{"compound": "Zn3(VO)2(PO4)4", "space_group": "Fmm2", "method": "r2SCAN meta-GGA", "me* (DOS) [mₑ]": 4.4, "effective DOS Nc (T = 300 K) [cm^-3]": 2.3e+20, "energy separation to the next conduction band [eV]": 0.19, "valence-band hole effective mass [mₑ]": 13, "hole density-of-states effective mass [mₑ]": 8.7, "effective density of states in the valence band at room temperature [cm^-3]": 6.4e+20}
{"compound": "Zr6NiSn2", "space_group": "P-62m", "system": "Sn-119 Moessbauer spectrometry", "method": "r2SCAN meta-GGA", "Sn isomer shift relative to CaSnO3 or SnO2 [mm/s]": 1.72, "Sn quadrupole splitting [mm/s]": -1.14, "electric field gradient (EFG) Vzz at tin nuclei [×10²¹ V/m²]": 13.7, "Sn-site field-gradient asymmetry parameter": 0.00}
{"compound": "Ba6AsP2S", "space_group": "P21/c", "method": "r2SCAN+rVV10", "electric field gradient (EFG) Vzz at arsenic nuclei [×10²¹ V/m²]": 5.52, "As-site field-gradient asymmetry parameter": 0.62, "absolute value of the nuclear quadrupole coupling constant of arsenic [MHz]": 41.5, "highest As NQR frequency [MHz]": 22.0, "electric field gradient (EFG) Vzz at phosphorus nuclei [×10²¹ V/m²]": 1.93, "P-site field-gradient asymmetry parameter": 0.88}
{"compound": "C20H14Cl2", "space_group": "P21/c", "method": "r2SCAN+rVV10", "V/N [Å3/atom]": 10.0}
{"compound": "Sn2(SO4)3", "space_group": "R-3", "method": "r2SCAN meta-GGA", "⟨q_Bader⟩(Sn) [e]": 2.20, "⟨q_Bader⟩(S) [e]": 4.08, "⟨q_Bader⟩(O) [e]": -1.39}
{"compound": "Ag2ScAlTe4", "space_group": "I-4", "method": "r2SCAN+rVV10 shifted to the HSE06 gap", "theoretical absorption edge offset above Eg [eV]": 0.35, "threshold energy for direct absorption of 10 per micrometer [eV]": 2.62, "direct absorption coefficient at 589 nm [per μm]": 0.00, "ideal solar conversion efficiency of a 0.5 micron thick PV cell without phonon-assisted absorption [%]": 10.3}
{"compound": "Y3CmS6", "space_group": "P21/m", "method": "r2SCAN shifted to the HSE06 gap", "theoretical absorption edge offset above Eg [eV]": 0.59, "threshold energy for direct absorption of 10 per micrometer [eV]": 3.40, "direct absorption coefficient at 589 nm [per μm]": 0.040, "ideal solar conversion efficiency of a 0.5 micron thick PV cell without phonon-assisted absorption [%]": 9.7}
{"compound": "CsIn2Cl3", "space_group": "Pmc21", "method": "r2SCAN+rVV10", "energy offset between the first and second valence bands [eV]": 0.23}
{"compound": "Te17Se12", "space_group": "P1", "method": "r2SCAN+rVV10 shifted to the HSE06 gap", "theoretical absorption edge offset above Eg [eV]": 0.07, "threshold energy for direct absorption of 10 per micrometer [eV]": 1.30, "direct absorption coefficient at 589 nm [per μm]": 34, "ideal solar conversion efficiency of a 0.5 micron thick PV cell without phonon-assisted absorption [%]": 29.3}
{"compound": "RuIr4", "space_group": "I4/m", "method": "r2SCAN meta-GGA", "remark": "metallic, and in good metals electrons carry most of the heat", "K/μ": 1.51, "longitudinal sound velocity vL [km s⁻¹]": 5.84, "transverse sound velocity [km s⁻¹]": 3.46, "average acoustic velocity [km s⁻¹]": 3.83, "Debye temperature [K]": 473, "κL,min [W/mK]": 1.2}
{"compound": "Rb2Mg2InBr7", "space_group": "I4/mmm", "method": "r2SCAN meta-GGA", "r2SCAN gap without SOC [eV]": 4.07}
{"compound": "SrPdGa4", "space_group": "Pmma", "method": "r2SCAN meta-GGA", "electronic DOS at the Fermi energy [per eV per atom]": 0.28}
{"compound": "SrPdAgZn", "space_group": "R3m", "method": "r2SCAN meta-GGA", "ρλ figure of merit along the worst transport axis [×10⁻¹⁶ Ω m²]": 24.5}
{"compound": "Na2O2·8H2O", "space_group": "C2/c", "method": "r2SCAN+rVV10", "per-atom electron population of the occupied O(2p) states": 4.9, "DOS-weighted average of E − E_VBM over occupied O 2p states [eV]": -4.17, "per-atom electron population of the occupied H(1s) states": 0.4, "DOS-weighted average of E − E_VBM over occupied H 1s states [eV]": -7.54}
{"compound": "La3CuN", "space_group": "Pnma", "method": "r2SCAN meta-GGA", "PDOS(EF) of lanthanum 5d orbitals per eV per atom of La": 0.72, "PDOS(EF) of lanthanum 4f orbitals per eV per atom of La": 0.053, "PDOS(EF) of copper 3d orbitals per eV per atom of Cu": 0.089, "PDOS(EF) of nitrogen 2p orbitals per eV per atom of N": 0.051}
{"compound": "MnIn4SnSe8", "space_group": "R3m", "method": "r2SCAN+rVV10", "bare plasma frequency ωpl [eV]": 1.69, "root-mean-square Fermi velocity [×10⁵ m/s]": 6.09, "ρ·λ [×10⁻¹⁶ Ω m²]": 108, "ωp,min [eV]": 1.68, "maximum plasma frequency [eV]": 1.69, "resistivity–mean free path product along the best axis [×10⁻¹⁶ Ω m²]": 106}